At the r²SCAN+rVV10 level, a surface Co atom (bonded to 9 Co, and to Si of the adsorbate; level with the adsorbate-free surface's top heavy atom; one of 3 alike) beside reacted SiH2I2 (split into SiH (on Co), H (on Co) and 2 × I (on Co)) on Co(0001) (clean surface) (adsorption density 1.19 nm⁻²) (remark: other products may be lower) shows a min. Co-Co bond distance of 2.39 angstrom, a d_max(Co–Co) of 2.52 angstrom and a cobalt–silicon bond distance to the adsorbate of 2.26 angstrom.